DFT results

Within DFT (r2SCAN), hexagonal IrB (space group P-6m2) is found to have a mean interband ε2 from 800 to 2500 nm of 32. Within DFT (r2SCAN), tetragonal AlPt8 (space group I4/mmm) is found to have a mean interband ε2 from 800 to 2500 nm of 53. Within DFT (r2SCAN), Zr4NbNi4P4 (space group I4/m) is found to have a mean interband ε2 from 800 to 2500 nm of 32. Within DFT (r2SCAN), Y4Ag3In (space group R-3m) is found to have a mean interband ε2 from 800 to 2500 nm of 21. MgHfZnSn (space group Pmmm) was studied in DFT (r2SCAN), where its mean interband ε2 from 800 to 2500 nm equals 19. tetragonal Au3CuBa2As4 (space group P-4m2) was studied in DFT (r2SCAN), where its mean interband ε2 from 800 to 2500 nm equals 20. SrHgPb (space group P63mc) was studied in DFT (r2SCAN), where its mean interband ε2 from 800 to 2500 nm equals 21. Ni3RhGa4 (space group R3) was studied in DFT (r2SCAN), where its mean interband ε2 from 800 to 2500 nm equals 28. orthorhombic RhNiLa2Ge4 (space group Amm2) was studied in DFT (r2SCAN), where its mean interband ε2 from 800 to 2500 nm equals 26. TaRh6Pt2 (space group C2/m) was studied in DFT (r2SCAN), where its mean interband ε2 from 800 to 2500 nm equals 97. Within DFT (r2SCAN), tetragonal Zn5Hf4Y (space group P4/mmm) is found to have a mean interband ε2 from 800 to 2500 nm of 29. monoclinic ZnIr3 (space group C2/m) was studied in DFT (r2SCAN), where its mean interband ε2 from 800 to 2500 nm equals 68. orthorhombic AuCu2Mg (space group Pmmn) was studied in DFT (r2SCAN), where its mean interband ε2 from 800 to 2500 nm equals 32. Within r2SCAN+rVV10, monoclinic Sn3AsSe2 (space group C2/c) is found to have a mean interband ε2 from 800 to 2500 nm of 18. Within DFT (r2SCAN), ScCoSn3 (space group Cmmm) is found to have a mean interband ε2 from 800 to 2500 nm of 16. Within DFT (r2SCAN), tetragonal ZnNiNb2 (space group P4/mmm) is found to have a mean interband ε2 from 800 to 2500 nm of 37. trigonal IrRu2Sc3 (space group P-3m1) was studied in DFT (r2SCAN), where its mean interband ε2 from 800 to 2500 nm equals 8.0. Within DFT (r2SCAN), tetragonal Ir2RhFe (space group P4/mmm) is found to have a mean interband ε2 from 800 to 2500 nm of 92. Within DFT (r2SCAN), orthorhombic PdSr2Ge (space group Amm2) is found to have a mean interband ε2 from 800 to 2500 nm of 11. tetragonal Ca2LaCBi (space group P4/mmm) was studied in r2SCAN+rVV10, where its mean interband ε2 from 800 to 2500 nm equals 5.9. rhombohedral Y3La5S8 (space group R-3m) was studied in DFT (r2SCAN), where its mean interband ε2 from 800 to 2500 nm equals 5.5. Ta4NiGa (space group P4/mcc) was studied in DFT (r2SCAN), where its mean interband ε2 from 800 to 2500 nm equals 40. Within DFT (r2SCAN), orthorhombic Ru2TaSc (space group Pmma) is found to have a mean interband ε2 from 800 to 2500 nm of 27. Within r2SCAN+rVV10, monoclinic PdNb2S6 (space group C2/m) is found to have a mean interband ε2 from 800 to 2500 nm of 4.7. monoclinic SnAgSe (space group P21/c) was studied in r2SCAN+rVV10, where its mean interband ε2 from 800 to 2500 nm equals 7.7. rhombohedral Bi2HfCa (space group R-3m) was studied in r2SCAN+rVV10, where its mean interband ε2 from 800 to 2500 nm equals 17. Within DFT (r2SCAN), hexagonal In3CuY3Ge2 (space group P-62m) is found to have a mean interband ε2 from 800 to 2500 nm of 31. Within DFT (r2SCAN), monoclinic CuZr2As (space group P21/m) is found to have a mean interband ε2 from 800 to 2500 nm of 21. Within DFT (r2SCAN), tetragonal Ga2Ir2Ba (space group I4/mmm) is found to have a mean interband ε2 from 800 to 2500 nm of 30. monoclinic Ga2InPd8 (space group C2/m) was studied in DFT (r2SCAN), where its mean interband ε2 from 800 to 2500 nm equals 33. orthorhombic CuPd4Te (space group Cmcm) was studied in DFT (r2SCAN), where its mean interband ε2 from 800 to 2500 nm equals 50. tetragonal Ta5HfB4 (space group P4/m) was studied in DFT (r2SCAN), where its mean interband ε2 from 800 to 2500 nm equals 28.